First-principles data

## reaction Ru(C6H6)(chd)* → Ru(cyclo[CCHCHCHCHCH])(chd)* + H* on Ru(0001), chd: 1,3-cyclohexadiene
r²SCAN+rVV10//rev-vdW-DF2 results
remark: this method puts whole depositions too far uphill
reaction energy (each species adsorbed separately): -2.58 eV

## reaction intermediate of ScBr3 + AlI3 → ScBr2I + AlBrI2 (ligand exchange, gas phase), singlet, both breaking and forming bonds present
ωB97M-V//ωB97X-D3(BJ) results
remark: not checked against measurements
enthalpy at 298 K relative to the separated reactants: -144.3 kJ/mol

## CH on Pt(111)
r²SCAN+rVV10//rev-vdW-DF2 results
remark: the same calculation in rev-vdW-DF2 missed its lab check
formation energy (against CH4(g) and H2(g)): 0.52 eV

## ZnInGaO4 (IGZO) (space group R3m, No. 160), iron in an interstitial position
r2SCAN results
remark: a lower state may be missing
unpaired electrons (charge +2): 4
unpaired electrons (charge +1): 3
local moment on the Fe atom (charge +2, in its PAW sphere): 3.53 μB
local moment on the Fe atom (charge +1, in its PAW sphere): 3.03 μB